Calculated properties

We ran LAK on r²SCAN geometries on a Ga atom (bonded to 5 O; to 4 O without the defect; 3.84 Å from the defect) at an O vacancy (charge +2; the missing O was bonded to 3 Ga; nearest metals Ga at 1.8 Å, Ga at 1.9 Å, Ga at 2.6 Å, Ga at 3.2 Å and Ga at 3.3 Å) in a-Ga-Zn-O (cation ratio Ga:Zn = 5:1) (remark: such values missed their lab check; a learned potential made the glass; includes a lasting rearrangement of the glass) and found that its gallium-71 quadrupolar coupling C_Q is 28.2 MHz.
When a Ga atom (bonded to 4 O; 3.54 Å from the defect) at an O vacancy holding one H (charge +1; as H on metal; the missing O was bonded to 2 Ga and 1 Zn; nearest metals Ga at 1.7 Å, Ga at 2.2 Å, Zn at 2.7 Å, Ga at 2.9 Å and Ga at 3.5 Å) in amorphous mixed oxide of indium, gallium and zinc in the atomic proportions 1:4:1 is calculated with HSE06 on r²SCAN geometries (remark: such values missed their lab check; a learned potential made the glass; the sign means little, as η is near 1), the gallium-71 quadrupolar coupling C_Q is 17.7 MHz.
We ran HSE06 on r²SCAN geometries on a Ga atom (bonded to 4 O at 1.85 to 1.92 Å) in amorphous Ga2O3 (defect-free, quenched sample 6) (remark: such values missed their lab check; a learned potential made the glass) and found that its gallium-71 quadrupolar coupling C_Q is 7.7 MHz.
We ran r²SCAN on a Ga atom (bonded to 4 O; 3.78 Å from the defect) at an O vacancy (charge 0; the missing O was bonded to 2 In, 1 Ga and 1 Zn; nearest metals Zn at 1.7 Å, In at 2.1 Å, In at 2.1 Å, Ga at 2.5 Å and In at 3.3 Å) in amorphous In-Ga-Zn oxide (In:Ga:Zn = 1:2:1) (remark: such values missed their lab check; a learned potential made the glass) and found that its gallium-71 quadrupolar coupling C_Q is 13.4 MHz and its η (EFG) is 0.61.